{"compound": "C12H16Cl4N2O6Pt", "space_group": "P-1", "method": "r²SCAN+rVV10", "CBM effective mass [m0]": 2.70}
{"compound": "Ba2MgCuZn2", "space_group": "Ibam", "method": "r2SCAN", "Mg quadrupolar coupling magnitude [MHz]": 7.26, "frequency of the uppermost Mg NQR line [MHz]": 2.14, "electric field gradient Vzz at Cu [×10²¹ V/m²]": 3.48, "η of the EFG at Cu": 0.56, "Cu quadrupolar coupling magnitude [MHz]": 18.5, "frequency of the uppermost Cu NQR line [MHz]": 9.71}
{"compound": "Y4W2Ge3C3", "space_group": "C2/c", "method": "r2SCAN", "centroid of the occupied Ge 4p PDOS (EF = 0) [eV]": -3.31, "per-atom electron population of the occupied C(2p) states": 3.2, "centroid of the occupied C 2p PDOS (EF = 0) [eV]": -3.59}
{"compound": "CsNa2LiCl4", "space_group": "Cmcm", "method": "r²SCAN+rVV10", "E_above_hull [meV/atom]": 20, "crystal binding energy relative to isolated atoms [eV per atom]": 3.41, "ρ_calc [g cm⁻³]": 2.70}